DFT-PBEsol run on Ti6MoCo5 [Immm], Nb substituting for Ti (8-fold site), 1 in 12 finished: density of states within about 0.4 eV of the Fermi level = 0.953 states/eV per atom, spin polarisation near the Fermi level = 10.69 %, largest spin moment on one atom = 0.661 μB